First-principles data

Compound, Symmetry, Method, Result
ordered Cd0.75Zn0.25Te, P-43m, r²SCAN+rVV10, Cd-projected ⟨ωph⟩ 96 cm^-1; Zn-projected ⟨ωph⟩ 131 cm^-1; Te-projected ⟨ωph⟩ 110 cm^-1
SrPuO4, C2/m, r²SCAN, ⟨ωph⟩ 314 cm^-1; Debye temperature from the mean lattice vibrational frequency 602 K; maximum phonon gap width Δω_max 35 cm^-1; ZPVE 58.4 meV/atom; constant-volume specific heat capacity at 298 K 0.305 J/g·K
BiRuO4, Pc, r²SCAN, Bi-projected ⟨ωph⟩ 95 cm^-1; Ru-projected ⟨ωph⟩ 252 cm^-1; O-projected ⟨ωph⟩ 395 cm^-1
CaLa2PdO6, P21/c, r²SCAN, Ca-projected ⟨ωph⟩ 271 cm^-1; La-projected ⟨ωph⟩ 125 cm^-1; Pd-projected ⟨ωph⟩ 265 cm^-1; O-projected ⟨ωph⟩ 386 cm^-1
CsAgO, I4/mmm, r²SCAN+rVV10, Cs-projected ⟨ωph⟩ 66 cm^-1; Ag-projected ⟨ωph⟩ 116 cm^-1; O-projected ⟨ωph⟩ 359 cm^-1
SiTe2, Ibam, r²SCAN+rVV10, Si-projected ⟨ωph⟩ 321 cm^-1; Te-projected ⟨ωph⟩ 93 cm^-1
monazite-type CaSeO4, -, r²SCAN, Ca-projected ⟨ωph⟩ 184 cm^-1; Se-projected ⟨ωph⟩ 341 cm^-1; O-projected ⟨ωph⟩ 448 cm^-1
BiCuOSe, P4/nmm, r²SCAN, Bi-projected ⟨ωph⟩ 88 cm^-1; Cu-projected ⟨ωph⟩ 93 cm^-1; O-projected ⟨ωph⟩ 347 cm^-1; Se-projected ⟨ωph⟩ 131 cm^-1